Simulation summary

Q: What does r2SCAN with HSE06 band edges give for N substituting for Ge in ordered Ge0.3125Si0.6875 (Cm) (Wyck. 2a, frac. coords. 0.53 0 0.61, most defect-favoring growth limit)?
A: The formation energy with the Fermi level at midgap is 3.68 eV.

Task: estimate the r2SCAN+rVV10 with HSE06 band edges result for I substituting for Te in ordered Ba0.5Ca0.5Te2 (P4/nbm).
Answer: ZPL energy for electron capture by the 0 charge state 0.53 eV, relaxation energy for electron capture in charge state 0 0.25 eV, average phonon energy for electron capture in charge state 0 15 meV, lower limit on the Huang–Rhys factor for electron capture by a center of charge 0 17.0, classical barrier for nonradiative electron capture in the 0 charge state 0.08 eV and luminescence band maximum for radiative capture of an electron by the defect with charge 0 0.28 eV

Q: What does r2SCAN on a learned potential's paths give for Ba diffusion via vacancies in Ba2Bi2O5 (P21/c) (ion charge: 2, path: the easiest that leads in all three directions)?
A: The activation energy for migration in all three dimensions is 5.65 eV.

Q: What does HSE06 give for the (101) surface of AgCuGa2Se4 (I-4) (ending in Ag over Se and Cu, from the bulk band edges)?
A: The VBM depth below vacuum is 5.60 eV.

Q: What does r2SCAN with HSE06 band edges give for H in an interstitial position in Cu2CdSnSe2S2 (C2) (under the most favorable growth conditions for the defect)?
A: The defect formation energy of the +1 charge state for EF at the valence band edge is 0.89 eV, the defect formation energy of the 0 charge state for EF at the valence band edge is 1.74 eV and the defect formation energy of the -1 charge state for EF at the valence band edge is 2.79 eV.

Task: estimate the HSE06 result for scandium oxychloride(001) (Pmmn) (terminated by Cl over Sc, from the bulk band edges).
Answer: VBM depth below vacuum 9.26 eV

Task: estimate the r2SCAN result for a random alloy of Ga0.625Fe0.375P (F-43m).
Answer: alloy mixing energy E_mix 54.0 meV/atom, enthalpic interaction parameter 0.461 eV per shared site, ρ_calc 4.00 g/cm3 and relative volume of mixing ΔV_mix/V_Vegard 5.0 %

Task: estimate the r2SCAN result for CoSn3(100) (Cmce) (terminated by 2 Sn over Co).
Answer: Co magnetic moment (topmost sites, within atomic spheres) 1.45 μ_B